Computed values

When monoclinic SrLaCoRuO6 in Pc is calculated with HSE06, the calculated minimum direct band gap is 2.22 eV.

When C16H20N2O2 in P1 is calculated with r²SCAN+rVV10, the formation enthalpy is -0.18 eV atom⁻¹.